[r2SCAN meta-GGA] VSi2 (vanadium disilicide) [P6_222], bound S–vacancy pair, with the vacancy on the Si site, (remark: not checked against measurements): common logarithm of the vacancy content per matrix atom that puts half of the S in S–vacancy complexes at 100 °C = -92.3, common logarithm of the vacancy content per matrix atom that puts half of the S in S–vacancy complexes at 400 °C = -51.5, common logarithm of the vacancy content per matrix atom that puts half of the S in S–vacancy complexes at 800 °C = -32.6